Calculated properties

In5Al2PAs6 [Imm2, no. 44], (001) in-plane biaxial strain of -1.5%, no out-of-plane cell relaxation by DFT (PBEsol) -> harmonic mean of the directional hole effective masses 0.081 m_e, strain energy per atom 5.299 meV atom⁻¹, avg. in-plane stress (+ = tension) -2.205 GPa
willemite-II Si3N4 [I-43d], +2.25% shear strain between [001] and [110] by GFN1-xTB (tight binding) (remark: doubtful) -> harmonic mean of the directional hole effective masses 2.316 m_e
Pb5S4Te [I-4m2] by mBJ -> harmonic mean of the directional hole effective masses 0.691 m_e
CsRbTiCl6 [F-43m, no. 216] by rSCAN (remark: doubtful) -> harmonic mean of the directional hole effective masses 1.712 m_e
Li2BiNbO6 [R3, no. 146] by DFT (PBE) (remark: doubtful) -> harmonic mean of the directional hole effective masses 2.394 m_e
SiC (silicon carbide) [P-6m2, no. 187], uniaxially strained by -1% along [1-100] by LAK (remark: doubtful) -> harmonic mean of the directional hole effective masses 0.816 m_e; vs experiment: unstrained SiC (α, P63mc): hole mass = 1 m_e (weighted average)
orthorhombic tridymite (silica) [C2221, no. 20], uniaxially strained by +3% along [010] by DFT (PBEsol) -> harmonic mean of the directional hole effective masses 4.308 m_e, strain energy per atom 2.546 meV atom⁻¹, uniaxial stress (+ tensile, − compressive) 2.050 GPa
AuAlTi2O6 [Pmm2, no. 25] by DFT (PBEsol) (remark: doubtful) -> harmonic mean of the directional hole effective masses 6.546 m_e
cubic perovskite cesium cadmium fluoride by PBEsol+D3(BJ) (remark: doubtful) -> harmonic mean of the directional hole effective masses 1.024 m_e
SiGe [Cm, no. 8], +1% equibiaxial strain in (001) by DFT (PBE) -> harmonic mean of the directional hole effective masses 0.122 m_e, strain energy per atom 2.359 meV atom⁻¹, avg. in-plane stress (+ = tension) 1.697 GPa
Ge2ZrHfO6 [Pmm2] by DFT (PBEsol) (remark: doubtful) -> harmonic mean of the directional hole effective masses 0.711 m_e
B2AlAs3 [Imm2, no. 44] by DFT (r2SCAN) -> harmonic mean of the directional hole effective masses 0.243 m_e, Voigt–Reuss–Hill shear modulus 84.87 GPa, Hill-averaged Young's modulus 202.8 GPa, Poisson's ratio (Hill) 0.195, calculated Vickers hardness (empirical relation) 12.81 GPa
GaAlAsSb [R3m] by DFT (r2SCAN) -> harmonic mean of the directional hole effective masses 0.135 m_e
zinc-blende AlP [F-43m], +1.6% biaxial strain in the (001) plane, other dimensions held by PBEsol+D3(BJ) -> harmonic mean of the directional hole effective masses 0.404 m_e, strain energy per atom 6.104 meV atom⁻¹, avg. in-plane stress (+ = tension) 3.039 GPa
KF (potassium fluoride) [Fm-3m, no. 225] by DFT (PBE) (remark: doubtful) -> harmonic mean of the directional hole effective masses 2.761 m_e
PbTi2SnO6 [P4mm, no. 99] by DFT (PBEsol) -> harmonic mean of the directional hole effective masses 0.454 m_e
AlB2N2P [P3m1, no. 156] by PW91 -> harmonic mean of the directional hole effective masses 0.382 m_e
LiBS2 [R3m], at 2 GPa by AM05 -> harmonic mean of the directional hole effective masses 0.798 m_e
Hf2SnGeO8 [Cmmm, no. 65], (001) in-plane biaxial strain of +1%, no out-of-plane cell relaxation by SCAN -> harmonic mean of the directional hole effective masses 1.794 m_e
ScTaO4 (scandium tantalate) [I41md, no. 109] by LAK -> harmonic mean of the directional hole effective masses 2.128 m_e
K2SnGeBr6 [Pm, no. 6] by DFT (PBEsol) (remark: doubtful) -> harmonic mean of the directional hole effective masses 0.506 m_e
Mo2SeS3, sheet, +1.6% uniaxial strain along a shortest lattice vector, other dimensions held by DFT (PBE) -> harmonic mean of the directional hole effective masses 2.786 m_e
Al6Sb5As [Pm, no. 6] by RPBE -> harmonic mean of the directional hole effective masses 0.192 m_e
Ge4SSe3 [Pm, no. 6], at 1 GPa by rev-vdW-DF2 (remark: doubtful) -> harmonic mean of the directional hole effective masses 0.425 m_e